Calculated properties

An O atom (bonded to 2 In, 1 Ga and 1 Zn; 2.92 Å from the defect) at an O vacancy (charge +2; the missing O was bonded to 1 In, 1 Ga and 1 Zn; nearest metals In at 2.2 Å, Ga at 2.3 Å, Zn at 2.4 Å, Zn at 3.2 Å and Zn at 3.3 Å) in a-In–Ga–Zn–O with cation ratio In:Ga:Zn = 1:1:2 was studied in r²SCAN (remark: not checked against measurements; a learned potential made the glass; without the cell's charged background, about 0.2 eV higher per unit of positive charge; with the core hole its sign may differ), where its initial-state O 1s binding-energy shift (relative to its element's mean in the defect-free film) equals 0.63 eV and its initial-state O 1s binding-energy shift (relative to the same atom without the defect) equals 0.37 eV.
An O atom (bonded to 1 Ga and 3 Zn; 3.56 Å from the defect) at an O vacancy holding one H (charge +1; as H on metal; the missing O was bonded to 1 Ga and 3 Zn; nearest metals Ga at 1.9 Å, Zn at 2.0 Å, Zn at 2.5 Å, Zn at 2.6 Å and Zn at 3.5 Å) in a-Ga-Zn-O (cation ratio Ga:Zn = 1:2) was studied in r²SCAN (remark: not checked against measurements; a learned potential made the glass; without the cell's charged background, about 0.2 eV higher per unit of positive charge; with the core hole its sign may differ), where its initial-state O 1s binding-energy shift (relative to its element's mean in the defect-free film) equals 0.15 eV and its initial-state O 1s binding-energy shift (relative to the same atom without the defect) equals -0.04 eV.
An O atom (bonded to 1 In and 3 Ga; 2.76 Å from the defect) at an O vacancy holding one H (charge +1; as H on metal; the missing O was bonded to 3 Ga and 1 Zn; nearest metals Ga at 1.8 Å, Ga at 2.0 Å, Ga at 2.4 Å, Zn at 2.6 Å and Ga at 3.6 Å) in amorphous In-Ga-Zn oxide (In:Ga:Zn = 1:4:1) was studied in r²SCAN (remark: not checked against measurements; a learned potential made the glass; without the cell's charged background, about 0.2 eV higher per unit of positive charge; with the core hole its sign may differ), where its initial-state O 1s binding-energy shift (relative to its element's mean in the defect-free film) equals -0.04 eV and its initial-state O 1s binding-energy shift (relative to the same atom without the defect) equals 0.07 eV.
An O atom (neighbours Ga at 1.89 Å (which has 4 O), Ga at 1.97 Å (4 O), In at 2.23 Å (6 O), In at 2.43 Å (5 O); 3.97 Å from the defect) at an O vacancy (charge +2; the missing O was bonded to 2 In and 2 Ga; nearest metals Ga at 2.0 Å, Ga at 2.1 Å, In at 2.6 Å, In at 2.7 Å and In at 3.6 Å) in a-In-Ga-O (cation ratio In:Ga = 3:1) was studied in r²SCAN (remark: not checked against measurements; a learned potential made the glass; without the cell's charged background, about 0.2 eV higher per unit of positive charge; with the core hole its sign may differ), where its initial-state O 1s binding-energy shift (relative to its element's mean in the defect-free film) equals 0.99 eV and its initial-state O 1s binding-energy shift (relative to the same atom without the defect) equals 0.60 eV.